Task: estimate the rev-vdW-DF2 result for trigonal VSnS2Se2 (P3m1) (+1.6% biaxial strain in the (0001) plane, other dimensions held).
Answer: magnetic moment 0.17 μB/atom

Task: estimate the rev-vdW-DF2 result for orthorhombic Nb3MoS8 (Pmm2) (+1% uniaxial strain along [001]).
Answer: unit cell dimension a 3.279 Å, length of lattice vector b 12.13 Å, c lattice constant 5.760 Å, density 4.574 g cm⁻³, avg. NN distance rNN 2.452 Å and minimum first-shell distance around Nb 2.459 Å

Q: What does LDA give for trigonal Pb4C3Ge (P3m1)?
A: The average DOS within approximately ±0.2 eV of the Fermi level is 0.271 states/eV per atom.

Q: What does PBEsol give for Cs2LiLaCl6 (P4/mmm) (-3% biaxial strain in the (001) plane)?
A: The calculated Eg (direct) is 3.491 eV.